DFT results

The point defect B$_{Si}$ (next to 1 C) in CSi$_{3}$ [R3m, No. 160] (1 in 21) was studied in GFN1-xTB (tight binding), where its density of states within about 0.4 eV of the Fermi level equals 0.146 states/eV per atom.
The point defect W$_{Ti}$ in TiS [P6$_{3}$/mmc, No. 194] (1 in 18) was studied in DFT-LDA, where its density of states within about 0.4 eV of the Fermi level equals 0.548 states/eV per atom.
TiNbO$_{4}$ [I$\bar{4}$m2, No. 119] was studied in DFT (PBE) (remark: doubtful), where its density of states within about 0.4 eV of the Fermi level equals 0.511 states/eV per atom and its spin polarisation near the Fermi level equals 53.59 %.
Within DFT (PBE), the neutral point defect Pd$_{i}$ in BiPd [P6$_{3}$/mmc, No. 194] (32-atom cell) is found to have a density of states within about 0.4 eV of the Fermi level of 0.503 states/eV per atom.
Within DFT-LDA, IrSe$_{2}$ [C2/m, No. 12] is found to have a density of states within about 0.4 eV of the Fermi level of 0.285 states/eV per atom.
Within PBE+D3(BJ), the neutral point defect Nb$_{Se}$ (site 2 of 4) in NbW$_{3}$Se$_{8}$ [Pmm2, No. 25] (24-atom cell) is found to have a density of states within about 0.4 eV of the Fermi level of 0.191 states/eV per atom.
Al substituting for Si in ScNbSi [Fmmm] (25% Al) was studied in LAK, where its density of states within about 0.4 eV of the Fermi level equals 0.633 states/eV per atom.
Within rev-vdW-DF2, the neutral point defect Li$_{i}$ in Hf$_{3}$S$_{2}$Se$_{3}$Te [P3m1, No. 156] (36-atom cell) is found to have a density of states within about 0.4 eV of the Fermi level of 0.208 states/eV per atom.
Hg$_{3}$Li [P6$_{3}$/mmc, No. 194] was studied in r²SCAN+SOC, where its density of states within about 0.4 eV of the Fermi level equals 0.273 states/eV per atom.
Ta$_{5}$NbC$_{3}$ [Cm, No. 8] was studied in DFT (r2SCAN), where its density of states within about 0.4 eV of the Fermi level equals 0.362 states/eV per atom.
Rh$_{3}$Cu$_{2}$Pd [P$\bar{6}$2m, No. 189] was studied in r²SCAN+rVV10, where its density of states within about 0.4 eV of the Fermi level equals 1.124 states/eV per atom, its spin polarisation near the Fermi level equals -37.79 % and its largest spin moment on one atom equals 0.783 μB.
The point defect Zn$_{Sn}$ in Ag$_{6}$InSn [P4/mmm, No. 123] (1 in 4) was studied in DFT (PBEsol) (remark: doubtful), where its density of states within about 0.4 eV of the Fermi level equals 0.304 states/eV per atom.
The neutral point defect V$_{Au}$ (site 1 of 2) in Au$_{3}$Ag$_{3}$Sn$_{2}$ [Amm2, No. 38] (32-atom cell) was studied in r²SCAN+rVV10+SOC, where its density of states within about 0.4 eV of the Fermi level equals 0.289 states/eV per atom.
The neutral point defect V$_{Li}$ (next to 10 Li and 4 Mg) in Li$_{3}$Mg$_{2}$ [P$\bar{1}$, No. 2] (35-atom cell) was studied in DFT (PBE), where its density of states within about 0.4 eV of the Fermi level equals 0.455 states/eV per atom.
The neutral point defect Ni$_{Rh}$ in RhNiAl$_{2}$ [P4/mmm, No. 123] (32-atom cell) was studied in DFT (r2SCAN), where its density of states within about 0.4 eV of the Fermi level equals 0.419 states/eV per atom.
IrPtSi2 [Pmc21] was studied in vdW-DF-C09, where its density of states within about 0.4 eV of the Fermi level equals 0.173 states/eV per atom.
Within DFT (PBE), the point defect Rh$_{Ni}$ (8-fold site) in IrCo$_{2}$Ni$_{3}$Al$_{6}$ [Fmmm, No. 69] (1 in 6) is found to have a density of states within about 0.4 eV of the Fermi level of 0.523 states/eV per atom and a spin polarisation near the Fermi level of -0.91 %.
The point defect Ti$_{Zr}$ (6-fold site) in ZrWN$_{2}$ [P$\bar{6}$, No. 174] (16.7% Ti) was studied in DFT-LDA, where its density of states within about 0.4 eV of the Fermi level equals 0.167 states/eV per atom.
Within DFT (PBEsol), the point defect S$_{C}$ in TiTaC$_{2}$ [R$\bar{3}$m, No. 166] (12.5% S) is found to have a density of states within about 0.4 eV of the Fermi level of 0.294 states/eV per atom.
Within DFT (PBE), a neutral P-on-Rh antisite in Rh2P [Fm-3m] (24-atom cell) is found to have a density of states within about 0.4 eV of the Fermi level of 0.330 states/eV per atom.
Within DFT (r2SCAN), the point defect S$_{N}$ in rock salt HfN [Fm$\bar{3}$m, No. 225] (1 in 16) is found to have a density of states within about 0.4 eV of the Fermi level of 0.291 states/eV per atom.
The neutral point defect V$_{Nb}$ in NbRu$_{2}$Al [Fm$\bar{3}$m, No. 225] (32-atom cell) was studied in DFT (PBE), where its density of states within about 0.4 eV of the Fermi level equals 0.446 states/eV per atom.
Within DFT (PBEsol), a neutral B interstitial in WC-type NbN [P-6m2] (36-atom cell) (remark: doubtful) is found to have a density of states within about 0.4 eV of the Fermi level of 0.197 states/eV per atom.
Ba$_{3}$Al$_{3}$SiGe$_{2}$ [R32, No. 155] was studied in rev-vdW-DF2, where its density of states within about 0.4 eV of the Fermi level equals 0.482 states/eV per atom.